DFT results

At the DFT (LDA) level, polar orthorhombic HfO2 (space group 29) with cation-site Ca at 6.25% and compensating O vacancies on 3.12% of the O sublattice ((001) layer biaxially strained by +2%, one Hf30Ca2O62 quasirandom cell, no configurational averaging) (remark: not checked against measurements) shows an average clamped static dielectric constant of 22.7, an out-of-plane static dielectric constant at fixed strain of 23.1, an ε_∞ (mean) of 5.01, a static k value along the long a-axis at fixed strain of 20.4, a static relative permittivity ε_r along the b axis at constant strain of 24.7 and a polar-axis (c) static dielectric constant, strain-clamped of 23.1.
According to rev-vdW-DF2, the reaction Rh(chd)* + O* → Rh(cyclo[CH2CHCHCHCHCH])* + OH* on Rh(211) (chd: 1,3-cyclohexadiene) (remark: this method puts whole depositions too far uphill) has a surface reaction energy ΔE, each adsorbate in its own cell of -0.56 eV.
According to harmonic transition-state theory on optB88-vdW//rev-vdW-DF2, the reaction Ru(C6H6)(chd)* → Ru(chd)* + C6H6* on Ru(0001) precovered with 10.1 H per nm² (1.59 nm² cell, chd: 1,3-cyclohexadiene) (remark: the same calculation in rev-vdW-DF2 missed its lab check on clean surfaces' barriers; the search may have missed a lower arrangement of the layer; the path may rise further; only an estimate, as no saddle converged; may be too fast, as any rise to the separated fragments isn't counted) has a log10 of the rate constant of the forward reaction in s⁻¹ at 200 °C of 4.8, a log10 of the rate constant of the forward reaction in s⁻¹ at 300 °C of 6.0 and a log10 of the rate constant of the forward reaction in s⁻¹ at 400 °C of 6.9.
According to scalar-relativistic ωB97M-V, a pair of neutral O and Ir atoms in vacuum (lowest-energy electronic solution found, vs. two non-interacting atoms) (remark: not checked against measurements; lacks spin-orbit coupling, which matters here) has an interaction energy at a separation of 1.4 Å of -1.452 eV and an interaction energy at a separation of 1.5 Å of -3.529 eV.
According to DD-r²SCAN, Si-site Au in beta-Si3N4 (total magnetic moment 0 μB for q = -1 and 1 μB for q = -2, metastable configuration at q = -1) (remark: a lower electronic state was found; such values missed their lab check) has an E(q = -1, R_eq of q = -2) − E(q = -1, R_eq of q = -1) of 0.69 eV, a S_HR in charge state -1, from the geometry of charge state -2 of 25, an effective phonon energy ħΩ in charge state -1, along the -1/-2 configuration coordinate of 21 meV, an E(q = -2, R_eq of q = -1) − E(q = -2, R_eq of q = -2) of 0.70 eV, a S_HR in charge state -2, from the geometry of charge state -1 of 26 and an effective phonon energy ħΩ in charge state -2, along the -1/-2 configuration coordinate of 20 meV.
According to TASK, a Si dangling-bond center with three Si-O back bonds near the interface of nitrided SiO2 on (110)-oriented Si (depth in a-SiO2 = 6.1 Å, relative to interface 1) (remark: one site in one model; one charge is only metastable; the same calculation in HSE06 missed its lab check) has a 0/-1 CTL with respect to the VBM of Si of 2.01 eV.
According to ωB97M-V//ωB97X-D3(BJ), dissociative attachment (e + Ga(OSiH3) → SiH3O⁻ + Ga, gas phase) (remark: not checked against measurements) has a thermochemical threshold at 0 K of 1.82 eV.
According to CCSD(T)//ωB97X-D3(BJ), the H-loss channel forming GeHF⁻ in DEA to gaseous GeH2F (remark: not checked against measurements) has a thermochemical threshold at 0 K of 0.93 eV.